Calculations on Ba3NiO4 (R-3c) (-2.4% uniaxial strain along [11-20]) with DFT-HSE06 yield a minimum optical phonon frequency ω_min at the Γ point (imaginary modes negative) of -622.7 cm-1.

Calculations on LaAgMgCd4 (P4/mmm) with PET-OMAD-S (machine-learned potential) yield a minimum optical phonon frequency ω_min at the Γ point (imaginary modes negative) of 27.48 cm-1.

With DFT-PBEsol, we obtain for IrGe2 (Fm-3m) a minimum optical phonon frequency ω_min at the Γ point (imaginary modes negative) of 168.2 cm-1.

With DFT-r2SCAN, we obtain for α-VIr (uniaxial strain ε = +1.2% along [010]) a minimum optical phonon frequency ω_min at the Γ point (imaginary modes negative) of 119.6 cm-1.

Calculations on Ga2GeS (I-42d) with DFT-r2SCAN yield a minimum optical phonon frequency ω_min at the Γ point (imaginary modes negative) of 78.77 cm-1.

Calculations on Hf5Ni3 (P4/mmm) with DFT-HSE06 yield a minimum optical phonon frequency ω_min at the Γ point (imaginary modes negative) of 28.58 cm-1.

With DFT-PBEsol, we obtain for Rh2AgZn3 (P4/mmm) a minimum optical phonon frequency ω_min at the Γ point (imaginary modes negative) of 97.24 cm-1, a phonon-limited basal-plane resistivity at 300 K of 5.307 μΩ·cm, a c-axis resistivity due to electron-phonon scattering at 300 K of 7.769 μΩ·cm, an electron-phonon coupling strength λ of 0.136 and an electronic mean free path ℓ at 300 K of 25.73 nm.

With DFT-PBEsol, we obtain for Ga3AlAsSb3 (Cm) a minimum optical phonon frequency ω_min at the Γ point (imaginary modes negative) of 45.32 cm-1.